Simulation summary

Crystal, Case, Functional, Remark, Result
a free-standing (-111) film of 5 cation layers cut from monoclinic (P21/c) Hf0.5Zr0.5O2, "Hf and Zr in alternate planes, with 1 HF taken up on each face per 44 Å² cell", r2SCAN+rVV10, not checked against measurements; sensitive to the arrangement of H, mean length of the bonds from μ_2-OH to cations on the lower-vacuum-level face 2.18 Å; average Bader charge of OH bonded to 2 cations on the surface with the lower vacuum level -0.68 e
free-standing (111) slab of polar orthorhombic (Pca21) HfO₂ with 5 cation layers, "polar axis c, with 6 H2O taken up on each face per 45 Å² cell", r2SCAN+rVV10, not checked against measurements, "mean bond distance to the cations for 2-coordinate OH on the positively polarised face 2.15 Å; avg. Bader partial charge of OH (bound to 2 cations, positive polar surface) -0.69 e; mean bond distance to the cations for 3-coordinate OH on the positively polarised face 2.29 Å; avg. Bader partial charge of OH (bound to 3 cations, positive polar surface) -0.70 e; mean Bader charge of H2O bound to no cations (at the polarization's positive face) -0.02 e; average cation–H₂O bond length for 1-fold coordinated H₂O on the positive polar surface 2.39 Å"
a free-standing (111) film of 5 cation layers cut from polar orthorhombic (Pca21) ZrO2, "polar axis c, at +1.5% biaxial strain, with 1 × (OH⁻ added on the positive face and H⁺ added on the negative face) per 47 Å² cell", r2SCAN+rVV10, not checked against measurements, "avg. OH–cation bond length (CN 2, negative polar face) 2.23 Å; average Bader charge q_B of OH bridging 2 cations on the negatively polarised face -0.72 e"